Calculated properties

Li6TaNbTe8 in P-4m2, (110) surface
functional: r2SCAN
surface energy: 0.20 J/m2

(10-1)-oriented Pt2La5O12 surface in C2/m, no. 12
functional: r2SCAN
surface energy: 0.97 J/m2

Sc3MgRu2 in P4/mmm
functional: r2SCAN
crystallographic density D_x: 5.29 g/cc
decomposition energy (negative if stable): -7 meV/atom
cohesive energy of the solid: 4.89 eV per atom
total DOS at the Fermi energy: 0.60 per eV per atom

SrMg4Ge2 in P42/mnm
functional: r2SCAN, harmonic
one-dimensional root-mean-square displacement of germanium at 298 K from r2SCAN: 0.0985 Å

Zr2NiCu in P21/m
functional: r2SCAN
elastic shear modulus: 47 GPa
E-modulus: 127 GPa

Pd3MgY2 in P4/mmm, no. 123
functional: r2SCAN
formation energy from the elements: -0.82 eV per atom

(211)-oriented CsCl-type NiMn surface
functional: r2SCAN
surface energy: 2.30 J/m2

orthorhombic TiTb2O5
functional: r2SCANh
atomic volume: 13.5 Å³/atom

Sn2Zn3O7 in Cmc21, no. 36
functional: HSE06
formation energy from the elements: -1.55 eV per atom

TaTiN in P3m1, no. 156
functional: r2SCAN
mean imaginary relative permittivity ε″ due to interband transitions in the 800–2500 nm range: 37.3
average 700–1350 nm optical absorption per particle volume for a small spherical nanoparticle in water: 5.0 μm² per μm³
average 400–700 nm optical absorption per particle volume for a small spherical nanoparticle in water: 13.7 μm² per μm³

BiSb2S3 in P-3m1, no. 164
functional: r2SCAN+rVV10
net spin moment: 0.00 Bohr magnetons per atom

Ti2MoPb in Fm-3m
functional: r2SCAN
bulk elastic modulus: 150 GPa

In2Se (indium(I) selenide) in P-3m1, no. 164
functional: HSE06+D3
formation energy from the elements: -0.33 eV per atom

Zr4HfC4 in P-1, no. 2
functional: r2SCAN
crystallographic density D_x: 7.56 g/cc
decomposition energy (negative if stable): 3 meV/atom
cohesive energy of the solid: 7.59 eV per atom
total DOS at the Fermi energy: 0.25 per eV per atom

Al2MgSiN4 in Pmn21, no. 31, carriers: holes
functional: PBEsol, with the gap widened to HSE06's
high-frequency dielectric constant with the band gap corrected to the HSE06 value: 4.0
total (electronic + ionic) dielectric constant with the gap shifted to that of HSE06: 8.1

Ni6La5 in Cmmm, no. 65
functional: r2SCAN
electrical resistivity due to phonon scattering at 300 K in the direction of highest conductivity, calculated with r²SCAN: 64.09 μΩ cm

Ti4Co3 in R-3
functional: r2SCAN
crystallographic density D_x: 6.33 g/cc
decomposition energy (negative if stable): 70 meV/atom
cohesive energy of the solid: 4.98 eV per atom
total DOS at the Fermi energy: 0.72 per eV per atom

(22-1)-oriented Cd2SbAs2I surface in C2/c, no. 15
functional: r2SCAN+rVV10
surface energy: 0.52 J/m2

YHS in P-6m2
functional: r2SCAN
optical dielectric constant calculated with r2SCAN: 7.02

Ga2Sr3O6 in I4/mmm, no. 139
functional: r2SCAN
elastic shear modulus: 61 GPa
E-modulus: 158 GPa

NdFe2Al in Pmma
functional: r2SCAN+rVV10
elastic shear modulus: 48 GPa
E-modulus: 121 GPa

W2GaNaO8 in P2/c, no. 13
functional: HSE06
theoretical band-gap energy: 4.74 eV

(11-21)-oriented V3Ta2Si surface in P63/mmc, no. 194
functional: r2SCAN
surface energy: 2.73 J/m2

ErBiO3 in R3c
functional: r2SCANh
formation energy from the elements: -2.58 eV per atom

(111)-oriented Sc2HgO4 surface in C2/m, no. 12
functional: r2SCAN
surface energy: 0.78 J/m2

(110)-oriented Pt8Si2B surface in C2/m, no. 12
functional: r2SCAN
WF: 5.02 eV

UBa4N4 in C2, no. 5
functional: r2SCAN
formation energy from the elements: -0.95 eV per atom

AlDy3S6 in Cmc21, no. 36
functional: HSE06+D3
formation energy from the elements: -2.14 eV per atom

Ta3Si4 in I4/mmm, no. 139
functional: r2SCAN
net spin moment: 0.00 Bohr magnetons per atom

Zn3Pd in I4/mmm, no. 139
functional: r2SCAN
crystallographic density D_x: 9.05 g/cc
decomposition energy (negative if stable): -11 meV/atom
cohesive energy of the solid: 2.50 eV per atom
total DOS at the Fermi energy: 0.20 per eV per atom

In2AlN3 in Cmc21, gap: G0W0, wavelength: 589, thickness: 500
functional: r2SCAN with independent particles and G0W0's gap, at long wavelengths
static refractive index in the independent-particle approximation: 2.32
long-wavelength birefringence in the independent-particle approximation: 0.009

SnPtSc2 in P21/m, no. 11
functional: r2SCAN
bulk elastic modulus: 103 GPa